DFT results

[r²SCAN] orthorhombic SrCu2F6 [Pbcn]: site magnetic moment (max.) = 0.75 μB, saturation magnetisation μ_0M_s = 0.00 T, FM stabilisation energy against the most favourable competing order = -13 meV per magnetic atom
[r2SCAN+rVV10] triclinic TiSn3O5 [P-1]: ΔHf = -2.05 eV/atom
[r²SCAN] monoclinic Fe6Co2Rh3Ga [P2/m]: shear modulus μ = 99 GPa, Young's modulus E = 256 GPa
[PBEsol+DMFT at 600 K with a fixed double counting, paramagnetic] SrNi4CuSi3 [Cmcm], double counting: fixed, bands: pbesol, kelvin: 600: paramagnetic DMFT band gap = 0.0 eV, mass enhancement m*/m from DFT+DMFT = 1.18, electronic specific heat coefficient γ per formula unit from dynamical mean-field theory = 10.6 mJ/(mol K²), largest screened local moment along one axis from paramagnetic DMFT = 0.04 μB, largest single-axis instantaneous local moment from dynamical mean-field theory = 0.98 μB
[r²SCAN] cubic Au3B7O13Cl [F-43c]: site magnetic moment (max.) = 0.55 μB, saturation magnetisation μ_0M_s = 0.00 T, FM stabilisation energy against the most favourable competing order = -25 meV per magnetic atom
[HSE] monoclinic Y2ScAlO6 [P21/c]: theoretical energy gap = 6.30 eV
[r²SCAN] orthorhombic BaPt2O5 [Fmmm]: mean atomic volume = 15.1 A^3/atom
[r²SCAN] tetragonal Co2Pd11In3S2 [I4/mmm]: ΔHf = -0.38 eV/atom
[r2SCAN+U] LiZn2CoMn2O8 [P212121]: shear modulus μ = 74 GPa, Young's modulus E = 194 GPa
[r2SCAN+rVV10] Zn2TiTe4 [P21/m]: ΔHf = -0.60 eV/atom
[r²SCAN] orthorhombic FeNiSbAs [Pmn21]: mean atomic volume = 15.9 A^3/atom
[r²SCAN] monoclinic Y2CrO6 [Pc]: mean atomic volume = 13.0 A^3/atom
[r²SCAN] hexagonal In2MoN2 [P63/mmc]: ΔHf = -0.23 eV/atom
[r²SCAN] orthorhombic Al2MoO5 [Pnnm]: net magnetic moment μ = 0.00 μB per atom
[r2SCAN+U] monoclinic NaYCoWO6 [P21]: mean atomic volume = 11.5 A^3/atom
[r²SCAN] hexagonal Ni2Ge [P63/mmc]: ΔHf = -0.23 eV/atom; vs observed: Ni2Ge (Pnma): formation enthalpy = -111 kJ/mol